crystal  space group  method  result
orthorhombic CsCoPdF5  Imma  r²SCAN+U  cell volume per atom 16 Å3/atom
RbAlTi2O6  Immm  HSE06  theoretical Eg 4.8 eV